BiCoVO₅ (space group P1̄) | r2SCAN+U | conduction-band effective mass: 5.20 m_0
C₉H₁₆O₅ (space group P2₁) | r2SCAN+rVV10 | conduction-band effective mass: 2.10 m_0
Cs₂EuAt₄ (space group I4/mmm) | r2SCAN+rVV10 | conduction-band effective mass: 0.29 m_0
NaTaS₃ (space group C2/c) | r2SCAN | conduction-band effective mass: 2.30 m_0
TlAsS₂ (space group P2₁/c) | r2SCAN+rVV10 | conduction-band effective mass: 0.64 m_0
Ge₂SiS₄ (space group P2₁/c) | r2SCAN+rVV10 | conduction-band effective mass: 0.86 m_0
C₈H₅KO₄ (space group Pca2₁) | r2SCAN+rVV10 | conduction-band effective mass: 5.60 m_0
indium phosphate (space group I4₁/amd) | r2SCAN | conduction-band effective mass: 0.37 m_0
AgCrTiS₄ (space group Cm) | r2SCAN | conduction-band effective mass: 0.75 m_0
Li₂MgHfO₄ (space group I4̄m2) | r2SCAN | conduction-band effective mass: 0.62 m_0
RbNp₂SbS₈ (space group Cm) | r2SCAN+rVV10 | conduction-band effective mass: 6.50 m_0
C₁₈H₁₂N₂O₄ (space group P1̄) | r2SCAN+rVV10 | conduction-band effective mass: 6.20 m_0